First-principles data

## CdCl2-type NiCl2 in R-3m, sheet, 1 layer
LDA+U results
electron affinity: 4.94 eV